{"compound": "L12 TiPt3", "space_group": "Pm-3m, No. 221", "system": "(1 1 1) face, 9.0 Å slab", "method": "DFT (PBE)", "density of states within about 0.2 eV of the Fermi energy [states/eV per atom]": 0.494}
{"compound": "Pd", "space_group": "Fm-3m", "system": "(110) surface, 4.2 Å film", "method": "DFT (PBE)", "density of states within about 0.2 eV of the Fermi energy [states/eV per atom]": 2.716}